DFT-r2SCAN run on Sr2Au3Ge in R-3m, -1.5% biaxial strain in the (0001) plane finished: volume = 22.3 Å³ per atom
DFT-r2SCAN run on SnAuSb2 in Cmmm, at a pressure of 2 GPa finished: volume = 25.1 Å³ per atom